orthorhombic RuScHf in #47, +1.5% strain applied along the [010] axis; MACE-MPA-0 (machine-learned potential); energy relative to the unstrained cell 1.735 meV/atom; uniaxial stress, positive in tension 1.993 GPa
K3SeO4F in I4/mcm, +2.25% shear strain between [100] and [001]; PBEsol; energy relative to the unstrained cell 0.615 meV/atom; shear stress 0.519 GPa
trigonal Ga₂CuNi₃Hf₂ in #156, -1.5% strain applied along the [0001] axis; PET-OMat-S (machine-learned potential); energy relative to the unstrained cell 1.919 meV/atom; uniaxial stress, positive in tension -2.868 GPa
tetragonal Pd₈W in #139, shear strain of +3.6% between the [100] and [001] directions; GFN1-xTB (tight binding); energy relative to the unstrained cell 3.671 meV/atom; shear stress 2.075 GPa
rhombohedral ordered MgZr₀.₅Ti₀.₅O₃ in #146, +1% biaxial strain parallel to (112̄0); rigid-ion Morse (force field); energy relative to the unstrained cell 2.318 meV/atom; mean in-plane stress, positive in tension 3.330 GPa
trigonal HgAsSb in #156, +1% biaxial strain parallel to (0001); mBEEF (remark: doubtful); energy relative to the unstrained cell 0.513 meV/atom
orthorhombic Sn₂SrSe₃ in #71, +2.4% strain applied along the [010] axis; PBEsol; energy relative to the unstrained cell 5.602 meV/atom; uniaxial stress, positive in tension 2.696 GPa
rhombohedral In₂AgF₇ in #166, -2.25% strain applied along the [0001] axis; PET-OMAD-S (machine-learned potential); energy relative to the unstrained cell 2.470 meV/atom; uniaxial stress, positive in tension -2.651 GPa
orthorhombic Pd₂V in #71, +1% biaxial strain parallel to (010); PET-MAD-S 1.6 (machine-learned potential); energy relative to the unstrained cell 1.380 meV/atom; mean in-plane stress, positive in tension 1.596 GPa
orthorhombic CrMo₂W₂C₅ in #38, -3% biaxial strain parallel to (001); PET-OMat-S (machine-learned potential); energy relative to the unstrained cell 49.69 meV/atom; mean in-plane stress, positive in tension -27.49 GPa
monoclinic C₁₆H₁₀HgN₄S₄ in #5, -2.4% biaxial strain parallel to (001); rVV10; energy relative to the unstrained cell 1.146 meV/atom; mean in-plane stress, positive in tension -0.753 GPa
orthorhombic ordered Sn₀.₄Ge₀.₆Se in #71, +3% biaxial strain parallel to (001); PET-MAD-S 1.6 (machine-learned potential); energy relative to the unstrained cell 13.21 meV/atom; mean in-plane stress, positive in tension 2.849 GPa
tetragonal PtCo₄Mn₃ in #115, shear strain of +4.5% between the [100] and [001] directions; SevenNet-0 (machine-learned potential); energy relative to the unstrained cell 4.992 meV/atom; shear stress 3.161 GPa
monoclinic Sn₃CdMg₂O₆ in #8, shear strain of +2.25% between the [100] and [010] directions; vdW-DF2; energy relative to the unstrained cell 0.224 meV/atom; shear stress 0.162 GPa
Cd4ZnSTeSe3 in C2, +2.4% uniaxial strain along [010]; PBEsol; energy relative to the unstrained cell 1.426 meV/atom; uniaxial stress, positive in tension 0.749 GPa
hexagonal SnCu₃ in #194, +2.4% (112̄0) biaxial strain, out-of-plane dimension fixed; PET-MAD-S 1.6 (machine-learned potential); energy relative to the unstrained cell 11.66 meV/atom; mean in-plane stress, positive in tension 5.206 GPa
monoclinic NbBiO₄ in #15, -1.5% biaxial strain parallel to (010); r2SCAN; energy relative to the unstrained cell 5.958 meV/atom; mean in-plane stress, positive in tension -4.643 GPa
Sc3CoAg2 in P4/mmm, +2.25% biaxial strain in the (001) plane; PET-OMat-S (machine-learned potential); energy relative to the unstrained cell 4.875 meV/atom; mean in-plane stress, positive in tension 1.931 GPa
rhombohedral Ge₃Si₄C₃ in #160, [112̄0] axis strained by +4.5%, remaining dimensions unchanged; PET-OMAD-S (machine-learned potential); energy relative to the unstrained cell 16.22 meV/atom; uniaxial stress, positive in tension 7.620 GPa
orthorhombic Zn₃Co₂Mn in #65, +0.5% biaxial strain parallel to (001); MACE-MPA-0 (machine-learned potential); energy relative to the unstrained cell 0.207 meV/atom; mean in-plane stress, positive in tension 0.537 GPa
TaW3Mo4Ru4Pt4 in Immm, -4.5% biaxial strain in the (001) plane, other dimensions held; r2SCAN (remark: doubtful); energy relative to the unstrained cell 150.1 meV/atom
hexagonal YHCl₂ in #194, [11̄00] axis strained by +1%, remaining dimensions unchanged; PET-MAD-S 1.6+D3(BJ) (machine-learned potential); energy relative to the unstrained cell 0.745 meV/atom; uniaxial stress, positive in tension 1.174 GPa
rhombohedral Co₆Nb₄Ta₃ in #166, -1.5% biaxial strain parallel to (0001); MACE-MPA-0 (machine-learned potential); energy relative to the unstrained cell 7.969 meV/atom; mean in-plane stress, positive in tension -5.965 GPa
BaAl4O7 in C2/c, +1.2% uniaxial strain along [001]; MACE-MPA-0 (machine-learned potential); energy relative to the unstrained cell 0.982 meV/atom; uniaxial stress, positive in tension 1.833 GPa
In5BAs6 in Pm, +1% biaxial strain in the (001) plane; PET-OMAD-S (machine-learned potential); energy relative to the unstrained cell 1.680 meV/atom; mean in-plane stress, positive in tension 1.092 GPa
monoclinic ordered Hf₀.₅Zr₀.₅SnS₄ in #12, +1.2% biaxial strain parallel to (001); PBEsol; energy relative to the unstrained cell 1.591 meV/atom; mean in-plane stress, positive in tension 1.016 GPa
rhombohedral Zn₅Cd₂Te₇ in #160, +1% biaxial strain parallel to (0001); PBEsol; energy relative to the unstrained cell 1.444 meV/atom; mean in-plane stress, positive in tension 0.869 GPa
Cs2Hg2Br2I3Cl in Pm, +1.6% uniaxial strain along [001]; SevenNet-0 (machine-learned potential); energy relative to the unstrained cell 1.327 meV/atom; uniaxial stress, positive in tension -0.028 GPa
tetragonal ordered CdS₀.₈Se₀.₂ in #87, [001] axis strained by +2%, remaining dimensions unchanged; PBEsol; energy relative to the unstrained cell 2.962 meV/atom; uniaxial stress, positive in tension 2.507 GPa
tetragonal Pt₂NdSiGe in #107, shear strain of +2.4% between the [001] and [100] directions; PET-OMat-S (machine-learned potential); energy relative to the unstrained cell 2.126 meV/atom; shear stress 1.499 GPa
orthorhombic PbSrCu₂Lu₂S₆ in #38, [100] axis strained by +1.5%, remaining dimensions unchanged; MACE-MPA-0 (machine-learned potential); energy relative to the unstrained cell 1.462 meV/atom; uniaxial stress, positive in tension 1.444 GPa
BaSrO2 in P-6m2, +1% uniaxial strain along [11-20]; PBEsol; energy relative to the unstrained cell 0.494 meV/atom; uniaxial stress, positive in tension 0.949 GPa